Calculated properties

When SiHI$_3$ (P6$_3$, No. 173) (at 2 GPa) is calculated with rVV10, the volume is 31 Å³ per atom. When WCu3Al2 (P63/mmc) is calculated with r2SCAN, the volume is 13 Å³ per atom. When C2ZnN2 (I-42d) (at 8 GPa) is calculated with r²SCAN+D3(BJ), the volume is 13 Å³ per atom. We ran MS1 on InAl$_5$P$_2$As$_4$ (P3m1, No. 156) and found that its volume is 23 Å³ per atom. We ran PET-MAD-S 1.6 (machine-learned potential) on Li4CuBr5 (R3m) and found that its volume is 24 Å³ per atom. We ran HSE06+D3 on ScInTe$_3$ (Cmc2$_1$, No. 36) (-1.5% uniaxial strain along [100]) and found that its volume is 33 Å³ per atom. When CeIrAl$_4$Ga$_2$ (P4/mmm, No. 123) is calculated with r2SCAN, the volume is 18 Å³ per atom. When 1T-TiSeS (P3m1, No. 156) is calculated with SCAN+rVV10, the volume is 21 Å³ per atom. We ran r2SCAN on TiHfCN (R3m, No. 160) and found that its volume is 11 Å³ per atom. When FeCo$_2$Pt (P4/mmm, No. 123) is calculated with EAM (force field), the volume is 12 Å³ per atom. When Mn$_2$CrGeS$_6$ (R3, No. 146) is calculated with SevenNet-0 (machine-learned potential), the volume is 18 Å³ per atom. When Ga3AlPAs3 (Pmm2) (-3% uniaxial strain along [100]) is calculated with GFN1-xTB (tight binding), the volume is 23 Å³ per atom.